| formula | symmetry | functional | 11 component of the elastic stiffness tensor in Voigt notation [GPa] | 12 component of the elastic stiffness tensor in Voigt notation [GPa] | 44 component of the elastic stiffness tensor in Voigt notation [GPa] |
|---|---|---|---|---|---|
| L12 TiZn<sub>3</sub> | Pm-3m | r²SCAN | 134 | 101 | 85.9 |